Hf3RhCoCuAl3 (space group P-6, #174)
functional: GGA-PBEsol
remark: doubtful: the average over energy may be far from the value at the Fermi level itself, and can even change the other way
electronic DOS in a window of about ±0.4 eV centered on the Fermi energy: 0.420 states/eV per atom

Zr-Pt-Au-Al compound Zr3Pt2AuAl3 (space group P-62m, #189), (10-10) facet, 17.7 Å thin film
functional: HSE06
vacuum work function: 3.60 eV

Mg3In (space group P63/mmc), Sn substituting for In, 1 in 12
functional: r²SCAN
electronic DOS in a window of about ±0.4 eV centered on the Fermi energy: 0.408 states/eV per atom

rhombohedral double perovskite Ba2BiTaO6, Cs at the Ba position, site fraction 1/8
functional: r²SCAN
remark: doubtful
substitutional energy: 3.72 eV